## hydroxylated α-cristobalite SiO2(101) (single silanols, 4.9 OH/nm²), C atom (in C12H29HfO4; bonded to H, O and 2 C; C-O 1.43 Å, C-C 1.52 Å; one of 3 alike) of reacted Hf(OiPr)4 (turned into C12H29HfO4 (with H from the slab, on O)), adsorbate coverage of 0.61 per nm²
HSE06 ΔSCF on r2SCAN+rVV10 geometries results
remark: its lab check passed, but had no case like this; other products may be lower
carbon 1s ionisation energy referred to the adsorbate-free surface's vacuum level after calibration against a single measured line: 291.45 eV

## H-covered Ru(0001) (θ = 1 ML, fcc sites), C atom (in C6H12; bonded to H and 2 C, and to Ru of the surface; C-C 1.49 to 1.54 Å, C-surface Ru 2.17 Å) of reacted 3-hexyne (turned into C6H11 (with H from the slab, on H and Ru)), adsorbate coverage of 0.99 per nm²
PBEsol ΔSCF on r2SCAN+rVV10 geometries results
remark: its lab check passed, but had no case like this; other products may be lower
C 1s BE (vs. EF, one-point calibration to experiment): 283.77 eV

## hydroxylated monoclinic HfO2(-111), with 2.3 terminal OH and 2.3 bridging OH per nm², C atom (bonded to 3 H and C; 1.6 Å above the adsorbate-free surface's top heavy atom) of intact adsorbed ZnEt2, coverage 0.76 per nm²
PBEsol ΔSCF on r2SCAN+rVV10 geometries results
remark: its lab check passed, but had no case like this
carbon 1s ionisation energy referred to the adsorbate-free surface's vacuum level after calibration against a single measured line: 289.48 eV